Calculations on InSnGaF6 (P3) with rVV10 yield a K_0 of 22 GPa.

Calculations on SrTe3 (P-421m, No. 113) with PET-OMat-S (machine-learned potential) yield a K_0 of 34 GPa.

Calculations on V4Co4SiGe3 (P-43m, No. 215) with SevenNet-l3i5 (machine-learned potential) yield a K_0 of 181 GPa.

With PET-OMat-S (machine-learned potential), we obtain for Fe4Pt2Pd2Ni (C2/m) a K_0 of 173 GPa.

With HSE, we obtain for Ba2Au3Zn4Ge (P-4m2) a K_0 of 58 GPa.

Calculations on CoPt2Ni (R-3m, No. 166) with GGA-PBEsol yield a K_0 of 254 GPa.

Calculations on CaSrZnBi2 (Cmc21, No. 36) with PET-OMat-S+D3(BJ) (machine-learned potential) yield a K_0 of 34 GPa.

Calculations on FeCoPd2Mn2Ni2 (P2/m, No. 10) with PET-OMat-S (machine-learned potential) yield a K_0 of 65 GPa.

With EAM (force field), we obtain for Fe5Pt4Pd (P2/m, No. 10) a K_0 of 206 GPa.

With GGA-PBEsol, we obtain for Sc6O4N (C2, No. 5) a K_0 of 167 GPa.

Calculations on Y8C3N (R-3m, No. 166) with PET-MAD-S 1.6 (machine-learned potential) yield a K_0 of 52 GPa.

Calculations on TiNb2SiGe5 (C2) with r²SCAN yield a K_0 of 150 GPa.

With MACE-MPA-0 (machine-learned potential), we obtain for Ti8Co6PdPt (P2/m, No. 10) a K_0 of 158 GPa.

With GGA-PBEsol, we obtain for Au3AgSn3 (R-3) a K_0 of 67 GPa.

Calculations on Ba2As3P3 (Cm, No. 8) with HSE yield a K_0 of 41 GPa.

Calculations on CoPd2Ni5 (Immm) with EAM (force field) yield a K_0 of 162 GPa.

Calculations on La4PS3 (I4/mmm, No. 139) with r²SCAN yield a K_0 of 82 GPa.

Calculations on CsNa2TaSe3S (Cm, No. 8) with GGA-PBEsol yield a K_0 of 16 GPa.

With GGA-PBEsol, we obtain for CaPbMo2O8 (I-4, No. 82) a K_0 of 77 GPa.

Calculations on TaNbCl6Br2 (C2) with rev-vdW-DF2 yield a K_0 of 18 GPa.

With HSE, we obtain for HfNi6Zn (P-6m2, No. 187) (remark: doubtful) a K_0 of 165 GPa.

Calculations on CaNbB4 (P6/mmm, No. 191) with SevenNet-l3i5 (machine-learned potential) yield a K_0 of 204 GPa.

Calculations on Al3GaS4I4 (Cm, No. 8) with rVV10 yield a K_0 of 21 GPa.

With PET-OMAD-S (machine-learned potential), we obtain for InAl3BAs5 (R3m, No. 160) a K_0 of 70 GPa.